Computed values

- magnesium zinc sulfide MgZnS₂ (space group Pna2₁, No. 33), (110) surface, ZnS termination above MgS, from the bulk band edges: HSE06 electron affinity (EA) 2.94 eV
- FeSbSe (space group P2₁/c, No. 14), V_Sb defect: r2SCAN with HSE06 band edges (remark: further charges may be stable) unpaired electron count at charge +2 3, unpaired electron count at charge 0 1, unpaired electron count at charge -2 3
- sapphire (alumina), Ge_Al-N_O complex: r2SCAN metastable (2+/3+) thermodynamic transition level above the valence band edge -0.27 eV, metastable (−/0) thermodynamic transition level above the valence band edge 5.72 eV, metastable (2−/−) thermodynamic transition level above the valence band edge 5.58 eV
- Au3ScO6 (space group P-1), interstitial H, in equilibrium with the phases into which the crystal would decompose: r2SCAN with HSE06 band edges (remark: further charges may be stable) charge-state +1 formation energy (E_F at the VB maximum) -0.62 eV
- MnAl₀.₇₅Mg₀.₂₅Ge (space group P4/nmm, No. 129), disordered solid solution: r2SCAN formation enthalpy -0.19 eV/atom
- schafarzikite-type zinc antimonite, Sn_Sb defect: r2SCAN with HSE06 band edges unpaired electron count at charge +1 0.00, unpaired electron count at charge 0 1, unpaired electron count at charge -1 0.00
- delafossite copper tantalum nitride(011̄2) surface, N termination above CuTa: r2SCAN vertical relaxation of surface nitrogen (negative towards the centre of the slab) -0.10 Å
- Cd₂Si₂AsP₃(111̄) surface (space group C2, No. 5), As termination above CdSi and, on the other side, P termination above Cd: r2SCAN γ_avg 0.76 J m-2, depth of empty surface states below the conduction band minimum 0.45 eV, average of the principal surface stresses (mean of both faces, tension positive) 0.9 N/m